Computed values

crystal; symmetry; system; method; remark; surface energy [J/m²]
Mg6Y2Zr intermetallic; P6/mmm, #191; (10-10) surface, 7.7 Å film; PET-OMat-S (machine-learned potential); -; 0.82
CaInClBr2; Cmcm; (110) surface, 12.2 Å film; LDA; doubtful: it includes the strain energy of another functional's geometry; 0.34
Ti2Mo5; R-3m; (0001) surface, 6.4 Å film; PET-MAD-S 1.6 (machine-learned potential); -; 3.57
lisiguangite (CuPtBiS3); -; (001) surface, 6.2 Å film; PET-OMat-S (machine-learned potential); -; 0.25
TiRhPtZn intermetallic; I-4m2, #119; (100) surface, 8.0 Å film; PET-OMat-S (machine-learned potential); -; 1.98
palladium nickel fluoride (Pd2NiF8); C2/m, #12; (100) surface, 13.4 Å film; SOGGA; "not the ground state; doubtful: it includes the strain energy of another functional's geometry"; 0.91
SrBiAs; Cmcm; (001) surface, 8.7 Å film; HSE; doubtful: it includes the strain energy of another functional's geometry; 0.28
cadmium mercury telluride (Cd5HgTe6); C2, #5; (100) surface, 6.9 Å film; HSE; -; 0.26
Ag4Cu; I4/m; (101) surface, 10.0 Å film; MEAM (force field); -; 1.01
strontium manganese germanide (SrMnGe); P4/nmm, #129; (100) surface, 4.0 Å film; r²SCAN; doubtful: it includes the strain energy of another functional's geometry; 0.99
CaCoNi2Ga4 intermetallic; R-3m, #166; (11-20) surface, 10.0 Å film; r²SCAN; -; 1.31
hafnium zirconium carbide (HfZr2C3); I4/mmm, #139; (110) surface, 9.3 Å film; GGA-PBEsol; -; 1.89
CsPo; P63/mmc; (11-20) surface, 12.4 Å film; PBEsol+D3; -; 0.31
rhodium platinum germanide (RhPtGe2); Pmn21, #31; (010) surface, 11.1 Å film; r²SCAN; -; 2.03
lanthanum nickel phosphide (La2Ni4P3); I-4m2, #119; (100) surface, 3.9 Å film; r²SCAN; -; 1.52
MnFe5Co2 intermetallic; Cmm2, #35; (010) surface, 3.9 Å film; r²SCAN; doubtful; 2.34
YRhBi2 intermetallic; P4/nmm, #129; (100) surface, 11.3 Å film; LDA; doubtful: it includes the strain energy of another functional's geometry; 0.88
BaCaCdPAs(010) surface; Cmc21, #36; 8.6 Å film; SCAN; doubtful: it includes the strain energy of another functional's geometry; 0.77
zinc(II) oxide (ZnO); I4/m, #87; (110) surface, 5.8 Å film; vdW-DF2; doubtful: it includes the strain energy of another functional's geometry; 0.53
Ru3GeSi2(110) surface; P4/mmm, #123; 6.2 Å film; HSE; doubtful: it includes the strain energy of another functional's geometry; 1.79
scheelite lutetium orthophosphate(001) surface; -; 11.0 Å film; WC; doubtful: it includes the strain energy of another functional's geometry; 0.93
ordered Hf0.25Zr0.5Ti0.25N(010) surface; C2/m, #12; 7.9 Å film; AM05; doubtful: it includes the strain energy of another functional's geometry; 3.00
calcium platinum silicide (CaPtSi); P213, #198; (001) surface, 9.5 Å film; SevenNet-0 (machine-learned potential); -; 0.97
WPt2; Immm; (010) surface, 5.9 Å film; SevenNet-l3i5 (machine-learned potential); -; 2.39
iron cobalt platinum boride (Fe2CoPtB2); Fmm2, #42; (110) surface, 7.4 Å film; r²SCAN; -; 2.04
ordered GeSe0.5Te0.5(11-20) surface; R3m, #160; 8.2 Å film; LDA; doubtful: it includes the strain energy of another functional's geometry; 0.44
Y2CoAl intermetallic; P4/mmm, #123; (110) surface, 7.2 Å film; r²SCAN; -; 1.36
GdVO4; I41/a; (001) surface, 5.6 Å film; PBEsol+SOC; -; 0.70
TaGa2Al intermetallic; I4/mmm, #139; (100) surface, 7.6 Å film; HSE03; doubtful: it includes the strain energy of another functional's geometry; 1.78
Pt5Al intermetallic; P-62m, #189; (10-10) surface, 16.6 Å film; WC; doubtful: it includes the strain energy of another functional's geometry; 2.37
Cu3In2 intermetallic; P-3m1, #164; (0001) surface, 16.1 Å film; GGA-PBEsol; -; 1.08
RuIrCuAl; P4mm; (110) surface, 6.1 Å film; HISS+SOC; doubtful: it includes the strain energy of another functional's geometry; 2.38